Calculated properties

In2Al3P2Sb3 (R3m), on the lattice of In2Al3As2Sb3 by r²SCAN => lowest optical phonon at the zone centre (negative if imaginary) 35.09 cm⁻¹
Ag5BrI4 (I4/mmm), on the lattice of Na5BrI4 by r²SCAN => lowest optical phonon at the zone centre (negative if imaginary) -37.74 cm⁻¹, mean electronic relative permittivity 5.447, long-wavelength refractive index (mean over directions) 2.334, birefringence (extraordinary less ordinary index) -0.041
Pd3In (Pm-3m), under uniaxial strain of +2% in the [001] direction by LDA => lowest optical phonon at the zone centre (negative if imaginary) 122.7 cm⁻¹
AgNCO (P21/m) by rVV10 => lowest optical phonon at the zone centre (negative if imaginary) 37.91 cm⁻¹
CaMnSi2O6 (R-3), under uniaxial strain of -3% in the [11-20] direction by r²SCAN => lowest optical phonon at the zone centre (negative if imaginary) 127.0 cm⁻¹
YInS2 (R-3m) by GGA-PBEsol => lowest optical phonon at the zone centre (negative if imaginary) 50.04 cm⁻¹
Heusler ZrAu2In (Fm-3m) by SevenNet-l3i5 (machine-learned potential) => lowest optical phonon at the zone centre (negative if imaginary) 52.81 cm⁻¹
SnMg3O4 (P-4m2) by r²SCAN => lowest optical phonon at the zone centre (negative if imaginary) -150.6 cm⁻¹
ScAgSn2 (P4/mmm) by GGA-PBEsol => lowest optical phonon at the zone centre (negative if imaginary) 80.08 cm⁻¹
YNi4In (F-43m) by GGA-PBEsol => lowest optical phonon at the zone centre (negative if imaginary) 120.8 cm⁻¹, electron-phonon coupling constant λ 0.198, electrons' mean free path at 300 K 5.842 nm
Pt2P3N (P21), -4.5% [010] uniaxial strain, lateral dimensions fixed by GGA-PBEsol => lowest optical phonon at the zone centre (negative if imaginary) 118.5 cm⁻¹
InBN2 (P-4m2) by GGA-PBEsol => lowest optical phonon at the zone centre (negative if imaginary) 243.8 cm⁻¹